Calculated properties

Compound	Symmetry	Method	Result
trigonal SnMgCaCl6	#163	r²SCAN+rVV10 shifted to the HSE06 gap	direct absorption onset at α = 1 μm⁻¹ 4.51 eV; theoretical absorption onset relative to the band gap 0.07 eV; direct absorption onset at α = 10 μm⁻¹ 4.69 eV; α at 589 nm (direct transitions only) 0.00 per μm; photovoltaic efficiency limit of a 0.5 μm film from direct optical transitions 0.0 %
monoclinic La2CaBaSe4	#10	HSE06	theoretical Eg 0.00 eV
tetragonal Bi5AuSr8	#82	r²SCAN+rVV10	band gap pressure coefficient -24.2 meV/GPa; theoretical band gap volume deformation potential 0.77 eV; theoretical volume deformation potential of the minimum direct band gap 0.55 eV; bulk modulus 31.9 GPa
rhombohedral Pt2Zr2Mg3	#166	r2SCAN	real permittivity ε′ at 633 nm 4.7; Im(ε) at 633 nm 17